MgHg5SeTe5 in P3m1, -2.25% uniaxial strain along [1-100] by LAK -> volume 36 Å³/atom
cubic Ca2ScBiO6 in Fm-3m by LAK -> formation energy -2.5 eV/atom
InTi2C in R-3m by PET-OMat-S (machine-learned potential) -> formation energy -0.7 eV/atom
trigonal GaYN2 in P-3m1 by MACE-MPA-0+D3(BJ) (machine-learned potential) -> bulk modulus 114 GPa